| Crystal | Symmetry | System | Functional | Remark | Result |
|---|---|---|---|---|---|
| Cu4PdY5(110) slab | P4/mmm, #123 | film 7.3 angstroms in thickness | GGA-PBEsol | - | electron work function 3.26 eV |
| ZrHfCN(11-20) slab | P3m1, #156 | film 8.0 angstroms in thickness | BEEF-vdW | doubtful: it includes the strain energy of another functional's geometry | surface formation energy 2.86 J/m2 |
| Al3PtCo2Zr3 | P-62m, #189 | ruthenium substituting for cobalt, site fraction 1/6 | GGA-PBEsol | - | near-Fermi-level density of states (DOS, window half-width ≈ 0.4 eV) 0.606 states/eV per atom |
| Ba2Ag2Se3 | P-1 | neutral Se vacancy (3-fold site), 28-atom cell, from the pure elements | GGA-PBEsol | - | E_form 2.95 eV |
| Pb4SSe2Te | Cmmm | - | DFT-LDA | - | theoretical occupied-unoccupied gap 0.191 eV |
| La3TiBi5 | P63/mcm | Sc substituting for La, 1 in 12 | HSE12 | doubtful | near-Fermi-level density of states (DOS, window half-width ≈ 0.4 eV) 0.233 states/eV per atom |
| TlCuTiTe3 | P21/m | (010) surface, 5.8 Å film | r²SCAN | - | mean distance to the closest neighbouring atom 2.702 Å; z_max − z_min of the slab's atomic positions 4.850 Å; minimum distance between any two atoms 2.473 Å |
| Ir6NbTi5 | Immm, #71 | - | DFT-LDA | - | theoretical energy gap 0.00 eV |
| La2Co2Pb3GeSi2 | C2 | - | r²SCAN | - | bulk modulus 79 GPa |
| Mn4IrCoSi2 | P-4m2 | - | GGA-PBEsol | - | lattice parameter along the a axis 4.001 Å; c-axis lattice parameter 5.659 Å |
| Bi4CN35 | P1, #1 | - | r2SCAN+D3(BJ) | - | theoretical largest energy gap near the Fermi level 1.300 eV; theoretical occupied-unoccupied gap 0.993 eV |
| ReWSe4 | Pmmn, #59 | sheet, 1 ML | DFT-LDA | - | electron work function 4.50 eV |
| CaSr4Te5 | I4/mmm, #139 | - | r2SCAN+D4 | doubtful | conduction-band effective mass 0.36 m_e |
| SnIn6P4As2Sb | C2, #5 | small pair separation | GGA-PBEsol | doubtful: the reference from which the result counts may be unsound | binding energy Eb of the defect pair (negative for attraction) -0.029 eV |
| CaTi2O4 | Cmcm | Ba substituting for Ca, 1 in 6 | HISS | - | near-Fermi-level density of states (DOS, window half-width ≈ 0.4 eV) 0.047 states/eV per atom |
| CuPd2Sc(100) slab | I4/mmm, #139 | film 6.0 angstroms in thickness | HSE | doubtful | near-Fermi-level density of states (DOS, window half-width ≈ 0.2 eV) 0.293 states/eV per atom |